compound; case; method; remark; result
hydroxylated α-Al2O3(0001) termination with 15.3 μ-OH/nm²; "surface Al atom (bonded to 5 O; 1.4 Å below the adsorbate-free surface's top heavy atom) beside intact adsorbed BBr3, at a coverage of 0.73/nm²"; r²SCAN on r²SCAN+rVV10 geometries; a bond of the surface opens; "Bader atomic charge q(Al) in the electronic ground state 2.50 e; Bader atomic charge q(Al) in the core-hole final state, hole charge counted 2.96 e"
O-vacancy defect in a-In-Ga-Zn-O of metal composition In:Ga:Zn = 4:2:3 (atomic); averaged over the O sites of 1 In + 3 Zn type; r2SCAN; "a learned potential made the glass; not checked against measurements"; energy offset from the mean O site, q = +2 -0.04 eV